Calculations on ZrSi(010) [Cmcm] on top of GeS(100) [Pnma] with r2SCAN+rVV10 yield a shortest nearest-neighbor distance across the interface of 2.54 Å and an interfacial dipole of 0.06 eV.